First-principles data

Crystal & Theory & Remark & Result \\
\hline
WS₂ containing 10^20 Nb atoms/cm³, grown at 1100 °C and anion richness 0.9 (0 = anion-poor, 1 = anion-rich) & VASP (PBEsol) & an upper limit & log10 of the compensating charge concentration in cm⁻³ 12 \\
crystal of Cu₂O with nitrogen doping of 10^18 per cm³, thermally annealed at 600 °C following 1000 °C growth at anion share 0.05 under hydrogen at 10^0 bar & VASP (PBEsol with hybrid band edges) & hydrogen from H2 or its compound with the anion, whichever gives it the lower chemical potential & log10 of the compensating charge concentration in cm⁻³ 19.25; log₁₀ of the solute saturation concentration in cm⁻³ 15.71; μ − μ_sat 0.569 eV \\
gallium-doped germanium grown at 800 °C with a dopant concentration of 10^20.08 cm⁻³ & HSE (25% exact exchange in Si, 33% in Ge) defect energies in mass action & an upper limit & log10 of the compensating charge concentration in cm⁻³ 12 \\
as-grown diamond (C) with 10^19.97 cm⁻³ B doping (growth temperature 1700 °C) & VASP (PBEsol) & an upper limit & log10 of the compensating charge concentration in cm⁻³ 12 \\
ZnTe, doped with 10^17 cm⁻³ Cu, grown at 400 °C with anion share 1 & VASP (PBEsol) & an upper limit & log10 of the compensating charge concentration in cm⁻³ 12 \\